Task: estimate the DFT-r2SCAN result for HfIrSn in #189.
Answer: abs. cross section per particle volume (small sphere in water, 400–700 nm) 8.3 μm²/μm³ and abs. cross section per particle volume (small sphere in water, 700–1350 nm) 4.1 μm²/μm³

Q: What does DFT-r2SCAN give for SrAu2Ga in Pnma?
A: The abs. cross section per particle volume (small sphere in water, 400–700 nm) is 19 μm²/μm³ and the abs. cross section per particle volume (small sphere in water, 700–1350 nm) is 4.9 μm²/μm³.